Calculated properties

Within r2SCAN molecular dynamics, the recoil ejection of TiCl from the surface of clean TiN(100) after replacing N with 3 Cl at 2.8 nm⁻² (single trajectory, E_recoil = 10.74 eV, TiCl with its bridging ligands kicked collectively along the outward normal, 1 Ti–N + 3 Ti–Cl + 1 Cl–Ti bonds to the surface, Ti depth 0.48 Å below the top atom, cell area 0.71 nm², 0 K) is found to have a rise of the TiCl (at 10.28 fs) of 0.500 Å, a rise of the TiCl (at 21.52 fs) of 1.01 Å, a rise of the TiCl (at 32.94 fs) of 1.51 Å, a rise of the TiCl (at 46.29 fs) of 2.05 Å, a rise of the TiCl (at 59.53 fs) of 2.55 Å and a rise of the TiCl (at 74.53 fs) of 3.05 Å.